1. FeCo6 (C2/m, no. 12): r²SCAN elongation of the equilibrium crystal habit 1.01, particle flatness (Wulff model) 1, weighted surface energy of the Wulff shape 2.56 J/m², nanoparticle formation energy (size 5 nm) 0.168 eV atom⁻¹, equilibrium morphology sphericity 0.95
2. copper tetracyanonickelate (Cmcm, no. 63): r2SCAN+rVV10 elongation of the equilibrium crystal habit 1.07, particle flatness (Wulff model) 3.85, fraction of the Wulff shape covered by the predominant {hkl} family 66 %, weighted surface energy of the Wulff shape 0.26 J/m², nanoparticle formation energy (size 5 nm) 0.426 eV atom⁻¹
3. Sc3Sb2Se (Immm, no. 71): r²SCAN elongation of the equilibrium crystal habit 1.02, particle flatness (Wulff model) 1, weighted surface energy of the Wulff shape 0.528 J/m², nanoparticle formation energy (size 5 nm) -1.233 eV atom⁻¹, equilibrium morphology sphericity 0.81
4. hexagonal Sb2Te: r2SCAN+D4 elongation of the equilibrium crystal habit 1, particle flatness (Wulff model) 2.33, fraction of the Wulff shape covered by the predominant {hkl} family 50 %, weighted surface energy of the Wulff shape 0.30 J/m², nanoparticle formation energy (size 5 nm) 0.027 eV atom⁻¹, equilibrium morphology sphericity 0.79